First-principles data

Au$_{5}$Al (space group P$\bar{6}$2m, hexagonal) by HSE06 -> calculated bandgap 0.0 eV
LaInGe (space group C2/m, monoclinic) by HSE03 -> calculated bandgap 0.0 eV
PbGe3 (space group R3m), on the lattice of SnGe3 by r2SCAN -> calculated bandgap 0.0 eV
Ta$_{3}$Hg (space group Pm$\bar{3}$n, cubic) by HSE06 -> calculated bandgap 0.0 eV